DFT results

DFT-PBE gives ordered Sn$_{0.5}$Ge$_{0.5}$O$_{2}$ (space group P-42$_{1}$m) an energy difference ΔE with respect to the Cmmm ordered configuration of -9.398 meV per atom.
DFT-PBEsol predicts that WNb (space group Pm-3m) (remark: doubtful: it includes the strain energy of another functional's geometry) has an energy difference ΔE with respect to the Cmmm ordered configuration of 9.130 meV per atom.
DFT-PBEsol gives ordered Ge$_{0.75}$Si$_{0.25}$O$_{2}$ (space group Immm) an energy difference ΔE with respect to the Cmmm ordered configuration of 4.853 meV per atom.
LDA (VWN) gives Ti$_{3}$CN$_{2}$ (space group Fmmm) (remark: doubtful: it includes the strain energy of another functional's geometry) an energy difference ΔE with respect to the Cmmm ordered configuration of 3.337 meV per atom.
DFT-PBEsol predicts that ordered Sn$_{0.25}$Ge$_{0.5}$Si$_{0.25}$O$_{2}$ (space group Cmm2) has an energy difference ΔE with respect to the Cmmm ordered configuration of 8.154 meV per atom.
DFT (LDA) gives ordered Hf$_{0.25}$Zr$_{0.5}$Ti$_{0.25}$N (space group Imma) (Imma ordering, 62% unlike pairs) (remark: doubtful: it includes the strain energy of another functional's geometry) an energy difference ΔE with respect to the Cmmm ordered configuration of -4.515 meV per atom.
WC gives B2 W$_{0.5}$Mo$_{0.5}$ (remark: doubtful: it includes the strain energy of another functional's geometry) an energy difference ΔE with respect to the Cmmm ordered configuration of -8.403 meV per atom.